Calculated properties

- Ca2Rh3Bi4 (space group Fmmm): r2SCAN meta-GGA resistivity times mean free path along worst axis 78.9 ×10⁻¹⁶ Ω m², spin polarisation of current 38 %